At the Boltzmann equation in r2SCAN+U+rVV10 level, chervetite (V2Pb2O7) (temperature: 300) shows a mean width of the phonons, as a share of their frequency, at 300 K by the Boltzmann equation in r2SCAN+U of 5.81 % and a share of the lattice thermal conductivity that is tunnelling between modes at 300 K by the Boltzmann equation in r2SCAN+U of 48.92 %.